Computed values

Within r2SCAN+rVV10, CuNb$_3$Se$_6$ [P6$_3$22, #182] is found to have a formation energy per atom of -0.86 eV per atom.
PdRhO$_4$ [P2/m, #10] was studied in DFT (PBEsol), where its formation energy per atom equals -0.66 eV per atom.
Ba$_3$MnPdO$_5$ [C2/c, #15] was studied in HSE06 hybrid DFT, where its formation energy per atom equals -2.11 eV per atom.
CsTlO2 [R-3m] was studied in r2SCAN meta-GGA, where its formation energy per atom equals -1.05 eV per atom.
CsAuO$_2$ [Pnma, #62] was studied in r2SCAN+rVV10, where its formation energy per atom equals -0.90 eV per atom.
Within r2SCAN+U, MnSiO$_3$ (manganese metasilicate) [C222$_1$, #20] is found to have a formation energy per atom of -2.64 eV per atom. As measured, MnSiO3 (rhodonite, P-1) has a formation enthalpy of -1320.9 kJ/mol, or -2.738 eV/atom (298.15 K).
Within DFT (PBE), ReGa$_2$Ge [P4$_2$nm, #102] is found to have a formation energy per atom of -0.08 eV per atom.
Within DFT (PBE), Ru$_3$O$_5$F [Pmn2$_1$, #31] is found to have a formation energy per atom of -1.08 eV per atom.